At the RPBE-D3(0) on r²SCAN+rVV10 geometries level, one Si atom on free-standing graphene with a divacancy (remark: r2SCAN+rVV10 missed the one such barrier measured; partly strain, at r2SCAN+rVV10's lattice constant) shows an energy at the translocation transition state referenced to the gas-phase atom of -2.16 eV.